Computed values

A film, in (100) orientation, of Ga3Ti (thickness of about 8 Å, with substitution of the outermost Ga by Al) was studied in PBEsol, where its E_vac − E_F equals 4.45 eV. Within r2SCAN, RuCoNiSi6 (space group Imm2) is found to have a mean density of states in a window of roughly ±0.2 eV centred on E_F of 0.326 states/eV per atom. Al5PAs4 (space group Imm2) was studied in PBE, where its volume per atom equals 23.0 Å^3/atom. Ge substituting for As in SbAsF6 (space group Pm) (1 in 4) was studied in LDA, where its total magnetization of the cell equals 1 μB and its largest local spin magnetic moment μ_spin equals 0.372 μB.